First-principles data

We ran DFT (r2SCAN) on FeEu₂H₆ (space group Fm3̄m) (+0.5% isotropic strain within the (001) plane) (remark: without LO-TO splitting) and found that its highest optical phonon frequency at Γ is 1616 cm⁻¹.
We ran DFT (r2SCAN) on ZrLiNaSe₃ (space group C2/m) (+1.6% (001) biaxial strain, out-of-plane dimension fixed) (remark: without LO-TO splitting) and found that its highest optical phonon frequency at Γ is 272 cm⁻¹.
We ran PET-OMAD-S (machine-learned potential) on RbBeP (space group P-6m2) (on the lattice of RbBeAs) (remark: without LO-TO splitting) and found that its highest optical phonon frequency at Γ is 497 cm⁻¹.
When AuPt₅ (space group P4/mmm) (at 15 GPa) is calculated with hybrid DFT (HSE06) (remark: without LO-TO splitting), the highest optical phonon frequency at Γ is 217 cm⁻¹.
When FrScSe2 (space group P63/mmc) is calculated with SG4 (remark: without LO-TO splitting), the highest optical phonon frequency at Γ is 281 cm⁻¹.
We ran hybrid DFT (HSE06) on LiEuSF (space group P4/nmm) (remark: without LO-TO splitting) and found that its highest optical phonon frequency at Γ is 465 cm⁻¹.
We ran DFT (PBEsol) on Mg4SSeTe2 (space group R3m) (remark: without LO-TO splitting) and found that its highest optical phonon frequency at Γ is 353 cm⁻¹.
We ran optB88-vdW on D022 Al₃Nb (space group I4/mmm) (remark: without LO-TO splitting) and found that its highest optical phonon frequency at Γ is 332 cm⁻¹.
We ran SOGGA on Sn₄SSeTe₂ (space group R3m) (+3.6% isotropic strain within the (112̄0) plane) (remark: doubtful: the cells may differ in a second way, such as a distortion that only some of them made, so their differences needn't come from the stated change; without LO-TO splitting) and found that its highest optical phonon frequency at Γ is 189 cm⁻¹.
We ran BEEF-vdW on ZnSiO₃ (space group P1̄) (remark: without LO-TO splitting) and found that its highest optical phonon frequency at Γ is 927 cm⁻¹.
When CdPt5Sb (space group P4/mmm) is calculated with hybrid DFT (HSE06) (remark: without LO-TO splitting), the highest optical phonon frequency at Γ is 209 cm⁻¹.
We ran DFT (PBEsol) on Co₃IrHf₂ (space group R3̄m) (remark: doubtful: it relaxed to a cell whose proportions differ from the given one's by over 8%; without LO-TO splitting) and found that its highest optical phonon frequency at Γ is 319 cm⁻¹.